Calculated properties

When the reaction SiHCl3(g) → SiHCl2* + Cl* (dissociative adsorption; the two halves go to the two atoms of one dimer) at whichever two nearby dimer atoms give the lowest path (bare Si and bare Si) on clean Si(001)-2x1 (slab model with a 2.36 nm² lateral cell) is calculated with RPBE//r²SCAN+rVV10 (remark: r2SCAN+rVV10 missed its lab check on barriers; a barrierless path may exist), the activation energy from the adsorbed state is 0.24 eV, the ΔE‡ measured from the infinitely separated reactants is 0.40 eV, the activation energy for the back reaction is 1.92 eV and the energetic span of the reaction path (largest rise from any state to a later one) is 0.40 eV.
We ran r²SCAN ΔSCF on a H–O defect pair (H(i)–O(N)) in w-aluminum nitride (charge 0, atom: N with 4 Al at 1.85 to 1.91 Å, 2.3 Å from the defect) (remark: such values missed their lab check) and found that its N 1s core-electron binding energy shift (ΔCEBE) relative to the pristine lattice is -0.34 eV, its initial-state N 1s binding-energy shift with respect to the pristine crystal is -0.34 eV and its ΔE_B(N 1s) due to final-state effects (vs. the pristine host) is 0.00 eV.